r2SCAN+rVV10 run on (110)-oriented MgF₂ surface, ligand transfer F* + In(CH3)3 → CH3* + InF(CH3)2, which hands CH3 to a top Mg atom (originally bonded to 5 F), 1.58 nm² surface cell (remark: the ligand ends on another atom) finished: C-Mg separation in the product between the intended bonding partners = 3.82 Å